We ran DFT (PBEsol) on Fe$_{3}$Co$_{4}$Ga (P4/mmm) and found that its net magnetic moment is 1.77 μB per atom.

When Ni$_{5}$PtCo$_{2}$ (I4/mmm) is calculated with OFR2, the net magnetic moment is 0.91 μB per atom.

When NiSnF$_{6}$ (R$\bar{3}$) (P = 2.5 GPa) is calculated with DFT (r2SCAN), the net magnetic moment is 0.25 μB per atom.

When Fe3Al (Fm-3m) is calculated with TASK, the net magnetic moment is 1.98 μB per atom. Experiment gives it a saturation moment per atom of 1.3 μB.

We ran DFT (LDA) on KRhF$_{6}$ (R$\bar{3}$) (P = 15 GPa) and found that its net magnetic moment is 0.25 μB per atom.

When NiYScSiO$_{6}$ (R3) is calculated with SCAN, the net magnetic moment is 0.20 μB per atom.

When magnesiocoulsonite (MgV$_{2}$O$_{4}$) (+1.6% strain along the [001] axis, no transverse cell relaxation) is calculated with PBEsol+SOC (remark: not the ground state), the net magnetic moment is 0.56 μB per atom.

We ran DFT (PBEsol) on InTi3Ag2 (P4/mmm) (remark: doubtful) and found that its net magnetic moment is 0.17 μB per atom.

We ran hybrid DFT (HSE06) on WFeCoSi (F$\bar{4}$3m) (fixed NbFeCoSi cell) and found that its net magnetic moment is 0.73 μB per atom.

We ran DFT (PBEsol) on VMn3Ga2C2 (P3m1) and found that its net magnetic moment is 0.60 μB per atom.

When Co$_{7}$Al (Fm$\bar{3}$m) is calculated with rMS-RPBEl, the net magnetic moment is 1.37 μB per atom.

We ran DFT (PBEsol) on LaEr2Tl (P4/mmm) and found that its net magnetic moment is 1.23 μB per atom.